First-principles data

We ran rev-vdW-DF2 on Ge4S2SeTe (space group Pm) (-2% biaxial strain in the (001) plane) and found that its a is 4.201 Å, its cell length b is 3.833 Å, its unit cell dimension c is 11.40 Å, its mass density is 5.143 g/cm3, its nearest-neighbor distance averaged over all atoms is 2.535 Å and its minimum first-shell coordination distance d_min of Te is 2.766 Å.
When Zn4Ca7BaS12 (space group Pm) is calculated with DFT-PBEsol, the E_form is -1.68 eV per atom.